{"compound": "WNi", "space_group": "P4/mmm", "method": "PBEsol", "near-Fermi-level density of states (DOS, window half-width ≈ 0.2 eV) [states/eV per atom]": 0.876, "mean Fermi velocity ⟨vF⟩ [10⁵ m/s]": 4.170, "shear modulus (VRH average) [GPa]": 113.0, "polycrystalline Young's modulus (Hill) [GPa]": 299.3, "elastic stiffness coefficient c11 [GPa]": 523.7, "elastic stiffness coefficient c12 [GPa]": 130.6}
{"compound": "In3SbTe2", "space_group": "Immm", "system": "at 1.5 GPa", "method": "HISS+SOC", "near-Fermi-level density of states (DOS, window half-width ≈ 0.2 eV) [states/eV per atom]": 0.236}
{"compound": "Sr2Cu2HgO2Se2", "space_group": "I4/mmm", "method": "r2SCAN+rVV10", "near-Fermi-level density of states (DOS, window half-width ≈ 0.2 eV) [states/eV per atom]": 0.049}
{"compound": "B1 GeC", "method": "GFN1-xTB (tight binding)", "near-Fermi-level density of states (DOS, window half-width ≈ 0.2 eV) [states/eV per atom]": 0.478, "mean Fermi velocity ⟨vF⟩ [10⁵ m/s]": 5.483, "E − E(R3m) [meV/atom]": 959.5}
{"compound": "BaAlF6", "space_group": "Fm-3m", "method": "HSEsol", "near-Fermi-level density of states (DOS, window half-width ≈ 0.2 eV) [states/eV per atom]": 1.736}
{"compound": "Ca4CuZn", "space_group": "P4/mmm", "method": "HSE06", "near-Fermi-level density of states (DOS, window half-width ≈ 0.2 eV) [states/eV per atom]": 0.746}
{"compound": "HfIr2In", "space_group": "Fm-3m", "method": "HSE06", "near-Fermi-level density of states (DOS, window half-width ≈ 0.2 eV) [states/eV per atom]": 0.657}
{"compound": "Rb", "space_group": "I4/mmm", "method": "r2SCAN", "near-Fermi-level density of states (DOS, window half-width ≈ 0.2 eV) [states/eV per atom]": 0.823, "mean Fermi velocity ⟨vF⟩ [10⁵ m/s]": 8.234, "ΔE vs. BCC [meV/atom]": 0.010}
{"compound": "Mn2RhB2", "space_group": "Cmmm", "method": "r2SCAN+rVV10", "near-Fermi-level density of states (DOS, window half-width ≈ 0.2 eV) [states/eV per atom]": 0.370, "degree of spin polarisation around EF [%]": 20.79, "largest on-site spin moment [Bohr magnetons]": 3.062}
{"compound": "PbGeP2", "space_group": "I-42d", "method": "WC", "near-Fermi-level density of states (DOS, window half-width ≈ 0.2 eV) [states/eV per atom]": 0.040}
{"compound": "BaMg2Pt", "space_group": "R3m", "method": "HSE06", "near-Fermi-level density of states (DOS, window half-width ≈ 0.2 eV) [states/eV per atom]": 0.533, "mean Fermi velocity ⟨vF⟩ [10⁵ m/s]": 5.296}
{"compound": "SrO4", "space_group": "P2/m", "method": "rVV10", "near-Fermi-level density of states (DOS, window half-width ≈ 0.2 eV) [states/eV per atom]": 1.180}
{"compound": "Ca2ZrFeO6", "space_group": "Fm-3m", "system": "at the lattice parameters of Ba2ZrFeO6", "method": "LDA+U", "near-Fermi-level density of states (DOS, window half-width ≈ 0.2 eV) [states/eV per atom]": 0.241, "degree of spin polarisation around EF [%]": 55.79, "largest on-site spin moment [Bohr magnetons]": 3.820}
{"compound": "Zr3MnO", "space_group": "Pm-3m", "system": "uniaxial strain ε = -2% along [110]", "method": "r2SCAN", "near-Fermi-level density of states (DOS, window half-width ≈ 0.2 eV) [states/eV per atom]": 0.712, "degree of spin polarisation around EF [%]": -31.46, "largest on-site spin moment [Bohr magnetons]": 4.089, "strain-induced change in total energy [meV/atom]": 3.325, "applied uniaxial stress (σ > 0 for tension) [GPa]": -2.979}
{"compound": "BaAg2Sn2", "space_group": "I4/mmm", "system": "(100)-plane biaxial strain: -0.75%", "method": "PBEsol", "near-Fermi-level density of states (DOS, window half-width ≈ 0.2 eV) [states/eV per atom]": 0.364, "strain-induced change in total energy [meV/atom]": 1.114, "⟨σ∥⟩ (tension positive) [GPa]": -0.921}
{"compound": "Ru3Al5", "space_group": "P-6m2", "method": "rSCAN", "remark": "doubtful", "near-Fermi-level density of states (DOS, window half-width ≈ 0.2 eV) [states/eV per atom]": 0.436}
{"compound": "LaZn2Al2", "space_group": "P4/mmm", "method": "rSCAN", "near-Fermi-level density of states (DOS, window half-width ≈ 0.2 eV) [states/eV per atom]": 0.251}
{"compound": "MnAgF6", "space_group": "R-3", "method": "r2SCAN+rVV10", "near-Fermi-level density of states (DOS, window half-width ≈ 0.2 eV) [states/eV per atom]": 0.469, "degree of spin polarisation around EF [%]": -100, "largest on-site spin moment [Bohr magnetons]": 2.561}
{"compound": "W5Ag", "space_group": "Cmmm", "method": "v2-sregTM", "near-Fermi-level density of states (DOS, window half-width ≈ 0.2 eV) [states/eV per atom]": 0.846}
{"compound": "SnCSi", "space_group": "Imm2", "method": "HSE06", "near-Fermi-level density of states (DOS, window half-width ≈ 0.2 eV) [states/eV per atom]": 0.143}
{"compound": "SrCu2In2", "space_group": "I4/mmm", "method": "r2SCAN+SOC", "near-Fermi-level density of states (DOS, window half-width ≈ 0.2 eV) [states/eV per atom]": 0.460}
{"compound": "Sc2WB6", "space_group": "P6/mmm", "method": "rSCAN", "near-Fermi-level density of states (DOS, window half-width ≈ 0.2 eV) [states/eV per atom]": 0.117}
{"compound": "Mo2MnVPt4", "space_group": "Cmmm", "method": "N12", "near-Fermi-level density of states (DOS, window half-width ≈ 0.2 eV) [states/eV per atom]": 0.864, "degree of spin polarisation around EF [%]": 7.55, "largest on-site spin moment [Bohr magnetons]": 2.718}
{"compound": "CaHfPt2Al", "space_group": "I-4m2", "method": "HSE06", "near-Fermi-level density of states (DOS, window half-width ≈ 0.2 eV) [states/eV per atom]": 0.513}